When Ti on Al's site next to Y on Al's site in wurtzite AlN (space group P63mc) (charge -1, spin 1, about Cs symmetry, nucleus: Al with 4 N at 1.84 to 1.90 Å, 3.15 Å from the atom with the most spin, mean of 2 alike) is calculated with PBEsol on HSE06 geometries, the ²⁷Al quadrupolar coupling constant is -3.34 MHz and the N↑ − N↓ in the atom's Voronoi cell is 0.011 electrons.